DFT results

formula	space group	method	volume [Å³ per atom]
ScIn₂AlGaN₅	Cm	DFT (LDA)	13.0